Calculated properties

With r2SCAN+rVV10, we obtain for Pm-3m NbRh3(111) on R-3 Te4O9(0001) a minimum atom–atom distance between film and substrate of 1.91 Å and an interfacial dipole energy of 0.34 eV.

Calculations on P63/mmc AuSn(10-11) on P4/nmm NaMgAs(001) with r2SCAN+rVV10 yield a minimum atom–atom distance between film and substrate of 2.51 Å and an interfacial dipole energy of 2.17 eV.

Calculations on the GaN (10-10)/Nb interface with r2SCAN with HSE06 band edges (remark: this method failed its lab check) yield an electron injection barrier of 0.54 eV and a hole injection barrier of 2.61 eV. When Nb on GaN is measured, the Schottky barrier for electrons is 0.63 eV (n-type, ideality factor 1.5).

With DFT-r2SCAN, we obtain for the Si (001)/Ti₃SiC₂ interface an interfacial energy γ of 1.28 J/m^2.

With r2SCAN+rVV10, we obtain for I41md NbP(101) on Imma BaAg2(011) a work of interfacial separation of 2.03 J/m^2, a minimum atom–atom distance between film and substrate of 2.50 Å and a contact potential difference (CPD) of 3.26 eV.

Calculations on a crystalline Ta₃Zn/amorphous ZrO₂ stack with r2SCAN with HSE06 band edges (remark: a learned potential made the glass; doubtful) yield a hole injection barrier of 4.092 eV.

With r2SCAN+rVV10, we obtain for δ-Ni₂Si (101) deposited on D0a TaNi₃ (100) a work of interfacial separation of 4.48 J/m^2, a minimum atom–atom distance between film and substrate of 2.19 Å and a contact potential difference (CPD) of 0.07 eV.

With DFT-r2SCAN, we obtain for the Si (110)/NiSi₂ interface, with Be segregated at the interface an interfacial energy γ of 0.71 J/m^2.

Calculations on the Ga₂AsSb (001)/YSb interface with DFT-r2SCAN yield an interfacial energy γ of 0.68 J/m^2.

Calculations on the Pd (111)–MoSi₂N₄ monolayer interface with r2SCAN+rVV10 with HSE06 band edges (remark: this method failed a lab check: a barrier's change between two contacts, against spectra) yield an electron injection barrier of 0.711 eV and a hole injection barrier of 1.666 eV.

With r2SCAN with HSE06 band edges, we obtain for La4Rh3 on InGaP2(001) (remark: this method failed its lab check) an electron injection barrier of 0.45 eV and a hole injection barrier of 1.29 eV.

With r2SCAN+rVV10, we obtain for WC-type MoP (10-11) deposited on orthorhombic Ag₂GeO₃ (011) a minimum atom–atom distance between film and substrate of 2.09 Å and an interfacial dipole energy of -0.59 eV.